tBuCOOH adsorbed on Ru(0001), with a full layer of H in fcc hollows, coverage 0.99 per nm², intact
functional: r2SCAN+rVV10
shortest adsorbate-surface O(ads)···Ru(surf) contact (non-bonded): 3.27 Å